With B2GP-PLYP-D3(BJ)//ωB97X-D3(BJ), we obtain for the gas-phase dissociative electron attachment e⁻ + Si(allyl)Me3 → Si(allyl)Me2⁻ (rearranged) + CH3 (remark: not checked against measurements) a reaction threshold energy from thermochemistry at 0 K of 2.86 eV.

With LAK + Boltzmann transport with a constant relaxation time, we obtain for Hf3Cu4Si2 in P-62m (r2SCAN structure) (remark: the same calculation in r2SCAN missed its lab check on Hall coefficients for a constant mean free path; the mean Hall coefficient's sign depends on the scattering that is assumed) a low-field ordinary Hall constant at 295 K for a field applied along the a direction (positive if hole-like) of -1.90 ×10⁻¹⁰ m³/C, a low-field ordinary Hall coefficient RH at 295 K for B ∥ c of 7.33 ×10⁻¹⁰ m³/C and a direction-averaged ordinary low-field Hall coefficient RH at 295 K (negative for electrons) of 1.18 ×10⁻¹⁰ m³/C.

Calculations on isolated Ru atom on defective free-standing ML GaS (one V_S, upper face) (relaxed adsorption geometry, approach from above, periodic sheet of 63 atoms) with r2SCAN+rVV10 yield a highest occupied eigenvalue aligned to the electrostatic vacuum potential on the atom's side of -5.94 eV and a LUMO energy relative to the vacuum level on the atom's side of -4.54 eV.

Calculations on interstitial F in diamond cubic Si in Fd-3m (charge -1, atom: Si with 4 Si at 2.35 to 2.37 Å and 1 F at 2.75 Å, 2.8 Å from the defect) with HSE06 ΔSCF on r2SCAN geometries (remark: such values missed their lab check; one k-point can split like atoms by about 0.3 eV; the frozen core may make Si's shifts 10 to 20% too large) yield a Si 2p core-level shift relative to the perfect crystal of -0.45 eV.

Calculations on an interstitial O2 molecule in amorphous In-Ga-Zn oxide (In:Ga:Zn = 3:2:1) with hybrid DFT (HSE06) (remark: a learned potential made the glass; not checked against measurements, and a related check on crystals missed) yield a site-to-site spread (1σ) in the 0/-2 transition level for sites next to voids of 0.24 eV, a site-to-site spread (1σ) in the 0/-1 transition level for sites next to voids of 0.40 eV and a site-to-site spread (1σ) in the -1/-2 transition level for sites next to voids of 0.22 eV.

Calculations on HCl adsorbate on the (101) surface of α-cristobalite SiO2 bearing 2.4 Me3SiO– and 2.4 OH groups per nm² (not dissociated, surface concentration 0.61E14 cm-2) with CCSD(T)-corrected RPA+rSE//r2SCAN+rVV10 (remark: not checked against measurements; distant slab atoms move, so it may depend on the cell's size; one of several forms of this termination) yield an E_ads (negative for stable adsorption) of -0.39 eV.

Calculations on the ligand transfer F* + HCOOH → HCOO* + HF, which hands HCOO to the added Al atom (originally bonded to 5 F) on α-AlF3(01-12) carrying one AlF3 adspecies (1.92 nm² supercell) with RPBE//r2SCAN+rVV10 (remark: not checked against measurements; the product has a lower form) yield an overall reaction energy, separated reactants to separated products of 0.66 eV and an E_des of the gaseous product of 0.88 eV.

With DFT (r2SCAN), we obtain for an O atom (bonded to 3 Ga; 2.84 Å from the defect) at interstitial H (charge +1; as a hydroxyl; nearest metals Ga at 2.4 Å, Ga at 2.5 Å, Ga at 3.0 Å, Ga at 3.3 Å and Ga at 3.4 Å) in non-crystalline Ga2O3 (remark: not checked against measurements; a learned potential made the glass; without the cell's charged background, about 0.2 eV higher per unit of positive charge; with the core hole its sign may differ) an O 1s binding energy shift in the initial-state approximation, relative to the O mean in the pristine film of 0.30 eV and a defect-induced initial-state shift in the O 1s binding energy of the same atom of 0.08 eV.

Calculations on the initial uptake of tricarbonyl(trimethylenemethane)ruthenium after the inhibitor aniline (100 Pa; a layer with a one-molecule gap in each cell wherever it stays) on bare Ru(0001) versus α-cristobalite SiO2(101) with 4.9 Cl per nm² (P_prec = 10 Pa) with transition-state theory on optB88-vdW//r2SCAN+rVV10 (no better than guessing on published processes) (remark: r2SCAN+rVV10 missed its lab check on sticking probabilities; first steps on ideal surfaces, not a film's selectivity; this approach missed its lab check on selectivity; uptake on Ru(0001) may be too high) yield a log10 of the uptake rate on Ru(0001) over that on chlorinated cristobalite (150 °C) of 17.6, a log10 of the uptake rate on Ru(0001) over that on chlorinated cristobalite (250 °C) of 14.8 and a log10 of the uptake rate on Ru(0001) over that on chlorinated cristobalite (350 °C) of 12.9.

With transition-state theory on r2SCAN+rVV10, we obtain for the reaction N-SiH(NMe2)2* + NH3 → N-SiH(NH2)(NMe2)* + HNMe2 (co-reactant's ligand exchange; following N-H* + SiH(NMe2)3 → N-SiH(NMe2)2* + HNMe2; the grafted Si is bonded to one NH of the surface) on β-Si3N4 (0001) surface with NH2 and NH densities of 6.0 and 6.0 nm⁻², respectively (1.50 nm² supercell) (remark: this method missed its lab check on barriers) a log10 r (r in s⁻¹ per free site), from the gas phase at 1 Torr and 100 °C of -15.0, a log10 r (r in s⁻¹ per free site), from the gas phase at 1 Torr and 200 °C of -11.5, a log10 r (r in s⁻¹ per free site), from the gas phase at 1 Torr and 300 °C of -9.3, a log10 r (r in s⁻¹ per free site), from the gas phase at 1 Torr and 400 °C of -7.7, a log10 of the rate constant in s⁻¹ from the adsorbed state at 100 °C of -9.5 and a log10 of the rate constant in s⁻¹ from the adsorbed state at 200 °C of -5.2.

Calculations on splitting of SiHOC(CH3)(CHC(CH3)(O))* on Cu(111) into co-product adsorbates acetylacetonate (acac*) and SiH* (acac: acetylacetonate) with optB88-vdW//rev-vdW-DF2 (remark: not checked against measurements) yield a reaction energy for separately adsorbed reactants and products of 0.59 eV.

Calculations on polar orthorhombic (Pca21) ZrO2 with Ba on 3.12% of the cation sites and compensating vacancies on 1.56% of the O sites ((001) film at +3% biaxial strain, one quasi-random Zr31BaO63 cell) with r2SCAN+rVV10 yield a mean qB(Ba) of 1.54 e, a mean qB(Zr) of 2.69 e and a mean qB(O) of -1.35 e.